First-principles data

LAK on r2SCAN geometries run on amorphous InGaZnO4 (a-InGaZnO4), O atom (of a hydroxyl; neighbours Zn at 1.94 Å (which has 4 O), In at 2.14 Å (6 O), Zn at 2.14 Å (5 O); H at 0.986 Å; 0.99 Å from the defect) at interstitial H (charge +1; as a hydroxyl; nearest metals In at 2.4 Å, Zn at 2.5 Å, Zn at 2.6 Å, In at 2.6 Å and Ga at 2.7 Å) (remark: such values missed their lab check; a learned potential made the glass) finished: quadrupole coupling C_Q of ¹⁷O = -5.05 MHz, field-gradient asymmetry η = 0.70